First-principles data

GGA-PBEsol predicts that orthorhombic Nb3Ni4Ru5 (Pmmm) has a density of states N(E) averaged over approximately EF ± 0.4 eV of 0.838 states/eV per atom. GGA-PBEsol predicts that trigonal C2N2Nb3V (P3m1) has a volume of 10.4 A^3/atom. optPBE-vdW gives orthorhombic CGe5Si4 (Imm2) a density of states N(E) averaged over approximately EF ± 0.2 eV of 0.055 states/eV per atom. r²SCAN predicts that rock-salt mercuric telluride has a unit-cell parameter a of 6.097 Å, a D_calc of 9.617 g/cc, a nearest-neighbor distance averaged over all atoms of 3.049 Å, a shortest Hg–neighbor distance in the first coordination shell of 3.049 Å and a largest Hg–ligand distance in the first coordination shell of 3.049 Å. In the lab, HgTe (zincblende, F-43m) shows a density of 8.076 g/cm³ (300 K). PET-OMat-S (machine-learned potential) gives tetragonal CrNi3Pt4 (I4/mmm) a C44 of 113.6 GPa, a Poisson's ratio νH in the Hill approximation of 0.314, a vL (polycrystal) of 4.617 km s⁻¹, a speed of sound (shear waves, polycrystal) of 2.404 km s⁻¹ and an elastic-constant Debye temperature TD of 336.3 K. GGA-PBEsol predicts that cubic cuprous phosphide (Cu3P) (Pm-3m) has an electron band mass of 0.27 mₑ. rMS-RPBEl predicts that tetragonal CaNiO2 (P4/mmm) has a computed energy gap of 0.00 eV. MACE-MPA-0 (machine-learned potential) gives tetragonal triiron boride (Fe3B) (I-42m) a lowest Γ-point phonon frequency excluding acoustic modes (imaginary reported as negative) of -75.49 cm⁻¹. rVV10 predicts that monoclinic Br7ClMo2 (Cm) has a ΔEf of -0.87 eV atom⁻¹. HSE predicts that orthorhombic CrNiSi (Pnma) (spins up-down-up-down) has a net magnetization of 0.08 μB per atom. PBEsol+DMFT gives cubic InNiSb (F-43m) a computed energy gap of 0.00 eV. GGA-PBEsol gives tetragonal O6PbSn2Sr (I-42m) (+1.5% biaxial strain in the (100) plane) an electron band mass of 0.44 mₑ. MACE-MPA-0 (machine-learned potential) predicts that tetragonal CrGeZr (I4/mmm) (remark: not the ground state) has a volume of 16.6 A^3/atom. r²SCAN gives Y2Au3Si (Pmm2) (+1.5% biaxial strain in the (100) plane, other dimensions held) a nearest-neighbor distance averaged over all atoms of 2.753 Å, a shortest Au–neighbor distance in the first coordination shell of 2.512 Å and a largest Au–ligand distance in the first coordination shell of 3.587 Å. TASK predicts that tetragonal Au4CaIn2 (I4/mmm) (-3% biaxial strain in the (100) plane, other dimensions held) has a density of states N(E) averaged over approximately EF ± 0.2 eV of 0.241 states/eV per atom. SevenNet-0 (machine-learned potential) predicts that tetragonal NiZr4 (I4/mmm) has a volume of 20.7 A^3/atom.